Computed values

With r²SCAN+rVV10, we obtain for BaAs2S4 (P1) a calculated VBM–CBM gap of 0.95 eV.

With vdW-DF-cx, we obtain for orthorhombic LiCaAs (lithium calcium arsenide) (Pnma) an atomic volume of 20.2 A^3/atom.

With AMSET without the carriers' screening of phonons (r²SCAN's bands fitted to HSE06's, with spin-orbit coupling), we obtain for rhombohedral Zn4SeS3 (R3m) a fraction of electron scattering due to polar phonons in the pure crystal at 900 K of 95 %, a best-to-worst-axis S²σ ratio at 900 K from AMSET, at the electron concentration that maximizes the best-axis S²σ of 1.0, a maximum n-type power factor along the best axis at 900 K (AMSET) of 4.8 μW/(cm K²), a σ (AMSET, ne = 10¹⁹ cm⁻³, T = 900 K) of 71 S/cm and an electron mobility at n = 10¹⁹ cm⁻³ and 900 K (AMSET) of 44 cm² V⁻¹ s⁻¹.

Calculations on orthorhombic Ca2Cu3 intermetallic (Cmce) with r²SCAN, intrinsic part, bands filled at 300 K yield a r2SCAN SHC of 140 ħ/e S/cm and a σSH (r2SCAN, spin ∥ spin current) of 92 ħ/e S/cm.

With Meep, on r²SCAN, we obtain for orthorhombic LuNiO3 (gap: own, wavelength: 365, period: 100, width: 30, height: 150) a wire grid polarizer contrast ratio at 365 nm of 7.8 dB and a WGP transmittance at 365 nm of 67 %.

Calculations on orthorhombic Ba3Ti2O7 (barium titanium oxide) (Fmm2) with DFT-r2SCAN yield a formation energy of -3.34 eV/atom.

Calculations on Ag2SiF6 (C2/m) with DFT-r2SCAN yield an atomic volume of 13.0 A^3/atom.

With r²SCAN+rVV10 with independent particles and HSE06's gap, we obtain for orthorhombic InS a polarization anisotropy of the absorption onset of 0.33 eV, an independent-particle electronic dielectric constant of 8.14, a photovoltaic efficiency limit for an absorber thickness of 500 nm of 9.7 % and an α(589 nm) of 0.00 per μm.